DFT results

monoclinic Zr2WTiTe8 (C2/m) (-3% biaxial strain in the (100) plane) was studied in LDA, where its computed band gap equals 0.0 eV.
Within HSE06, rhombohedral KNbO3 (R3m) (+2.25% shear strain between [11-20] and [1-100]) is found to have a computed band gap of 3.8 eV.
Within r2SCAN, orthorhombic NiPdZn10 (Imm2) (+0.75% uniaxial strain along [010]) is found to have a computed band gap of 0.0 eV.
TaWSSe3 (P-3m1) (at 8 GPa) was studied in r²SCAN+D3(BJ)-ATM+SOC, where its computed band gap equals 0.0 eV.
tetragonal LaAu2Li2 (I4/mmm) (-0.8% biaxial strain in the (001) plane) was studied in HSE06, where its computed band gap equals 0.0 eV.
Within r2SCAN, BaMnSb2O8 (C2/m) (on the lattice of BaMnAs2O8) is found to have a computed band gap of 1.7 eV.
CsCrSO6 (P312) (on the lattice of CsMoSO6) was studied in HSE06, where its computed band gap equals 1.5 eV.
Within r2SCAN, triclinic Co8P8Te5Se3 (P1) (-3% biaxial strain in the (001) plane, other dimensions held) (remark: doubtful: the cell isn't fully relaxed) is found to have a computed band gap of 0.6 eV.
Within HSE12s, monoclinic Fe3Pt2Ni (C2/m) is found to have a computed band gap of 0.0 eV.
Within HSE06, cubic CsRbV2N4 (F-43m) (-3.6% biaxial strain in the (001) plane, other dimensions held) is found to have a computed band gap of 1.4 eV.
Within SCAN, monoclinic HfSnS4 (P2/m) is found to have a computed band gap of 0.3 eV.
NbWS2Se2 (P-3m1) was studied in LDA (VWN), where its computed band gap equals 0.0 eV.
Within PBEsol, L12 AgCu3 (Pm-3m) is found to have a computed band gap of 0.0 eV.
tetragonal Ba2SrAlO (P4/mmm) (on the lattice of Ba2SrInO) was studied in HSE06, where its computed band gap equals 0.0 eV.
Within PBEsol, monoclinic ordered Sn0.375Ge0.625S (Cm) (Cm order with 12% unlike pairs) is found to have a computed band gap of 0.0 eV.
tetragonal MnCo2InN (P4/mmm) (+1.6% uniaxial strain along [001], other dimensions held) was studied in HSE06, where its computed band gap equals 0.0 eV.
monoclinic CuNiO2 (C2/m) (spins parallel) was studied in PBEsol, where its computed band gap equals 0.0 eV. Measurements on CuNiO2 (phase not stated) find a band gap of 2.4 eV (sol-gel film on p-Si).
trigonal Co3CuAl2 (P3m1) was studied in r2SCAN, where its computed band gap equals 0.0 eV.
Within LAK, cubic BeZrIrAl (F-43m) is found to have a computed band gap of 0.6 eV.
trigonal CoIr2In3 (P-3m1) was studied in HSE06, where its computed band gap equals 0.0 eV.
Within r2SCAN, monoclinic InAg2Sb (P21/m) is found to have a computed band gap of 0.0 eV.
rhombohedral Ti2CoAl2 (R3m) was studied in PBEsol, where its computed band gap equals 0.0 eV.
Ni3Sn2Sb (P4/mmm) was studied in LDA, where its computed band gap equals 0.0 eV.
Within PBEsol+DMFT, rhombohedral sodium hexachloropalladate(IV) (Na2PdCl6) (R-3) is found to have a computed band gap of 1.8 eV.
triclinic Ru9O10 (P-1) was studied in PBEsol, where its computed band gap equals 0.0 eV.
monoclinic molybdenum diselenide (MoSe2) (C2/m) (+0.75% biaxial strain in the (100) plane) was studied in vdW-DF2, where its computed band gap equals 0.0 eV. Experimentally, unstrained MoSe2 (2H, P63/mmc) has a band gap of 1.1 eV (indirect).
Within WC, tetragonal EuMgAl3 (I-4m2) is found to have a computed band gap of 0.0 eV.
Within HSE06, trigonal ordered Al4.5In1.5N (P-3m1) is found to have a computed band gap of 0.0 eV.
Within LDA, rhombohedral Sc2SeTe2 (R-3m) (+2.4% biaxial strain in the (0001) plane, other dimensions held) is found to have a computed band gap of 0.3 eV.
Within HSE06, orthorhombic GeSiCSn (I212121) (+2% uniaxial strain along [010]) is found to have a computed band gap of 1.0 eV.
Within HSE06, cubic HfFe5 (F-43m) (+2% biaxial strain in the (001) plane, other dimensions held) is found to have a computed band gap of 0.0 eV.
rhombohedral YAlCO (R-3m) was studied in MS0, where its computed band gap equals 0.9 eV.